DFT results

formula	space group	method	result
CUBICON-type Na₃VP₃O₉N	-	r2SCAN+U	band gap pressure coefficient 10.9 meV/GPa; calculated band gap volume deformation potential -0.64 eV; calculated hydrostatic deformation potential of the lowest direct gap (dE/d ln V) -0.66 eV; d ln M/d ln V 0.00; B 58.8 GPa
Ce₂N₂Se	P6₃/mmc, hexagonal	r²SCAN	formation energy relative to the convex hull 10 meV/atom; cohesive energy 5.90 eV/atom; ρ 6.85 g/cm^3
Sr₃Ac₂N₄	C2/m, monoclinic	r²SCAN	V/N 22.3 A^3/atom
Ca₂RhCuN	P4/mmm, tetragonal	r²SCAN	Vzz(Cu) -0.41 ×10²¹ V/m²; EFG asymmetry parameter η at the Cu site 0.00; magnitude of e²qQ/h at the Cu site 2.18 MHz; maximum copper nuclear quadrupole resonance (NQR) frequency 1.09 MHz; Vzz(N) -3.03 ×10²¹ V/m²; EFG asymmetry parameter η at the N site 0.00
C13H9BrF5N	Pc	r2SCAN + spin-orbit coupling	VB spin splitting 1 meV; VB spin-splitting coefficient α 0.05 eV Å; conduction-band spin splitting 0.00 meV
Mg₆NiRh₂	P4₂/mnm, tetragonal	r²SCAN	mean Bader basin volume V_Bader of Mg 6.6 Å3; mean Bader basin volume V_Bader of Ni 23.8 Å3; mean Bader basin volume V_Bader of Rh 42.4 Å3
Gd₂Mg₃Ni₂	Cmmm, orthorhombic	r²SCAN	resistivity–mean free path product along the worst axis 26.0 ×10⁻¹⁶ Ω m²
Ba₂AuUS₅	Cmc2₁, orthorhombic	r2SCAN+rVV10	intraband plasma frequency 1.24 eV; root-mean-square Fermi velocity 2.11 ×10⁵ m/s; product of resistivity and mean free path 74.0 ×10⁻¹⁶ Ω m²; lowest Drude plasma frequency 0.12 eV; plasma frequency along the direction where it is highest 1.79 eV; ρλ product along the best axis 35.3 ×10⁻¹⁶ Ω m²
CsGa2P5O16	Pc	HSE	calculated smallest direct gap 6.72 eV; calculated band gap with SOC 6.72 eV
Ni₅SnO₄(BO₃)₂	Pnma, orthorhombic	r2SCAN+U	elastic stiffness constant C11 321 GPa; elastic stiffness constant C12 114 GPa; elastic stiffness constant C13 133 GPa; elastic stiffness constant C22 265 GPa; elastic stiffness constant C23 104 GPa; elastic stiffness constant C33 363 GPa
Cs₂Li₂TiTe₄	C222, orthorhombic	r2SCAN+rVV10 shifted to the HSE06 gap	calculated E_onset − Eg 0.30 eV; photon energy hν at the 10 per micron onset of direct absorption 2.68 eV; direct absorption coefficient at 589 nm 0.045 per μm; theoretical maximum power conversion efficiency of a 0.5 μm thick solar cell from direct absorption 14.5 %
C₈H₁₈N₄O₄	P2₁/c, monoclinic	HSE	calculated smallest direct gap 4.58 eV; calculated band gap with SOC 4.58 eV
C₁₃H₁₁N₃O₃S	C2, monoclinic	r2SCAN+rVV10	N 2p electron count per atom (filled states) 3.3; mean energy of the filled nitrogen 2p states measured from the valence band edge -4.96 eV; S 3p electron count per atom (filled states) 3.8; mean energy of the filled sulfur 3p states measured from the valence band edge -4.17 eV
FrKH2	R-3m	r2SCAN+rVV10	electron effective mass 0.47 m₀
V₂Mo₃	R-3m, rhombohedral	r²SCAN	interband imaginary permittivity ε″ at 3 eV 22; interband imaginary permittivity ε″ at 5 eV 16
Ba₂InO₃F	P4/nmm, tetragonal	r²SCAN	Vzz(In) 7.56 ×10²¹ V/m²; EFG asymmetry parameter η at the In site 0.00; magnitude of e²qQ/h at the In site 141 MHz; maximum indium nuclear quadrupole resonance (NQR) frequency 23.5 MHz; Vzz(F) 0.022 ×10²¹ V/m²; EFG asymmetry parameter η at the F site 0.00